{"compound": "gamma-Ca2SiO4", "space_group": "Pnma", "system": "electrons", "method": "r2SCAN+SOC", "Seebeck coefficient at 600 K and a carrier concentration of 1e+18 cm⁻³ [uV/K]": -515, "Seebeck coefficient at 600 K and a carrier concentration of 1e+19 cm⁻³ [uV/K]": -319, "Seebeck coefficient at 600 K and a carrier concentration of 1e+20 cm⁻³ [uV/K]": -142}